Relaxed structures from a DFT study of the aqueous equilibrium [Hg(C2H3O2)(H2O)3]⁺ ⇌ [Hg(C2H3O2)(OH)(H2O)2] + H⁺; ligand, in any protonation state: acetate

They can include metastable forms and fragments. Learned potentials proposed many of the starting structures.

A dissolved species (2 C, 4 H, 1 Hg and 3 O atoms, singlet), relaxed in B3LYP-D4 in a continuum of water:
10
pbc="F F F"
Hg 0.37 1.064 1.778
O -0.09 0.678 -0.176
C -0.065 -0.594 -0.506
C -0.424 -0.855 -1.947
O 0.221 -1.485 0.295
H -0.336 -1.922 -2.178
H -1.457 -0.517 -2.128
H 0.235 -0.268 -2.604
O 0.815 1.468 3.679
H 0.731 2.431 3.788

A dissolved species (2 C, 6 H, 1 Hg and 4 O atoms, singlet), relaxed in B3LYP-D4 in a continuum of water:
13
pbc="F F F"
Hg 0.969 -1.193 0.455
O -0.286 0.299 -0.202
C -1.569 0.04 -0.129
C -2.447 1.166 -0.616
O -2.017 -1.026 0.301
H -2.183 1.415 -1.656
H -3.505 0.886 -0.554
H -2.26 2.063 -0.005
O 2.254 -2.604 1.074
O 2.951 0.515 -0.294
H 1.721 -3.339 1.42
H 2.659 1.415 -0.079
H 3.713 0.364 0.287

A dissolved species (2 C, 8 H, 1 Hg and 5 O atoms, singlet), relaxed in B3LYP-D4 in a continuum of water:
16
pbc="F F F"
Hg -1.014 1.069 0.484
O -0.725 -1.624 1.725
C -0.539 -1.773 0.513
C -0.203 -3.107 -0.106
O -0.608 -0.788 -0.345
H 0.791 -3.048 -0.577
H -0.207 -3.9 0.652
H -0.929 -3.341 -0.9
O -1.575 2.812 1.34
O -0.197 2.013 -1.967
O 1.687 1.163 1.107
H 0.394 2.762 -1.787
H -1.348 3.511 0.705
H 2.143 0.828 0.318
H 1.936 2.1 1.146
H 0.392 1.321 -2.308

A dissolved species (2 C, 4 H, 1 Hg and 3 O atoms, singlet), relaxed in B3LYP-D4 in a continuum of water:
10
pbc="F F F"
Hg 1.953 0.566 0.553
O 0.035 -1.456 -0.412
C -0.598 -0.407 -0.28
C -2.068 -0.277 -0.585
O -0.043 0.709 0.14
H -2.213 0.486 -1.365
H -2.477 -1.237 -0.921
H -2.6 0.065 0.315
O 3.912 0.468 0.913
H 4.099 1.083 1.642

A dissolved species (2 C, 8 H, 1 Hg and 5 O atoms, singlet), relaxed in B3LYP-D4 in a continuum of water:
16
pbc="F F F"
Hg -0.981 1.147 0.281
O -0.787 -1.481 1.683
C -0.553 -1.697 0.489
C -0.217 -3.069 -0.043
O -0.564 -0.759 -0.421
H 0.813 -3.059 -0.436
H -0.303 -3.824 0.747
H -0.886 -3.319 -0.88
O -1.502 3.009 0.866
O 0.027 1.98 -2.114
O 1.671 1.222 1.098
H 0.353 2.885 -1.984
H -2.04 2.911 1.668
H 2.102 0.539 0.561
H 2.039 2.056 0.767
H 0.828 1.458 -2.28

A dissolved species with 12 outer waters (2 C, 30 H, 1 Hg and 16 O atoms, singlet), relaxed in B3LYP-D4 in a continuum of water:
49
pbc="F F F"
Hg -0.824 0.636 -0.66
O -1.865 2.405 -0.973
C -2.693 2.409 -1.98
C -3.437 3.708 -2.166
O -2.859 1.437 -2.729
H -2.713 4.508 -2.384
H -4.159 3.629 -2.987
H -3.953 3.977 -1.232
O 0.252 -1.098 -0.564
O 1.23 2.128 0.355
H -0.179 -1.627 0.146
H 1.449 2.536 -0.519
H 1.835 1.361 0.469
O 1.569 3.045 -2.191
H 2.422 3.425 -2.449
H 1.536 2.157 -2.629
O -2.317 -0.17 1.446
H -1.779 0.18 2.2
H -2.024 -1.104 1.392
O -0.799 -4.623 -0.48
H -0.685 -4.037 -1.264
H -0.03 -5.213 -0.496
O -1.048 -0.322 -4.013
H -1.7 0.224 -3.526
H -1.022 -1.185 -3.548
O -0.462 -2.716 -2.544
H -0.123 -2.085 -1.844
H 0.323 -2.984 -3.046
O 2.442 -0.343 0.735
H 1.707 -0.693 0.155
H 3.269 -0.676 0.356
O 1.121 -1.507 2.913
H 1.723 -1.142 2.227
H 1.698 -1.852 3.632
O -0.662 0.569 3.513
H 0.027 -0.116 3.351
H -0.247 1.433 3.281
O 0.331 3.04 2.734
H 1.078 3.373 3.254
H 0.713 2.802 1.853
O -0.957 -2.645 1.46
H -0.805 -3.448 0.912
H -0.168 -2.488 2.025
O 2.652 -2.501 5.004
H 3.294 -1.857 5.344
H 3.19 -3.268 4.752
O 1.455 0.524 -3.245
H 1.648 -0.064 -2.499
H 0.547 0.258 -3.539

A dissolved species with 12 outer waters (2 C, 32 H, 1 Hg and 17 O atoms, singlet), relaxed in B3LYP-D4 in a continuum of water:
52
pbc="F F F"
Hg -0.895 -1.295 0.096
O -1.557 -4.154 0.907
C -0.567 -4.197 0.175
C 0.136 -5.478 -0.198
O -0.028 -3.124 -0.352
H 1.19 -5.419 0.111
H -0.348 -6.339 0.277
H 0.12 -5.595 -1.293
O -1.773 0.486 0.472
O 0.273 -0.273 -2.112
O 1.407 -0.617 1.459
H 0.741 0.528 -1.772
H -2.36 0.438 1.267
H 2.177 -0.746 0.847
H 1.216 0.344 1.484
H 0.956 -0.961 -2.262
O 1.968 -2.498 -2.089
H 2.236 -3.14 -2.763
H 1.301 -2.947 -1.521
O -2.727 2.655 -0.821
H -2.046 2.986 -1.446
H -2.362 1.803 -0.472
O -1.136 0.973 -4.089
H -0.609 0.423 -3.456
H -0.683 0.885 -4.941
O 1.291 2.135 -1.246
H 0.661 2.678 -1.774
H 0.974 2.185 -0.312
O -3.273 0.901 2.722
H -3.235 1.857 2.493
H -2.557 0.757 3.386
O 3.883 1.387 -1.556
H 4.466 2.005 -1.091
H 2.974 1.768 -1.463
O -0.733 3.293 -2.715
H -0.707 4.092 -3.261
H -0.893 2.536 -3.336
O -1.237 0.34 4.514
H -0.72 -0.432 4.172
H -0.594 1.063 4.574
O 3.474 -1.034 -0.262
H 3.669 -0.177 -0.711
H 3.045 -1.587 -0.952
O 0.121 -1.828 3.517
H 0.739 -2.213 4.155
H 0.686 -1.463 2.793
O -3.164 3.543 1.744
H -2.955 3.343 0.798
H -2.405 4.052 2.068
O 0.314 1.939 1.288
H -0.536 1.475 1.045
H 0.078 2.649 1.903
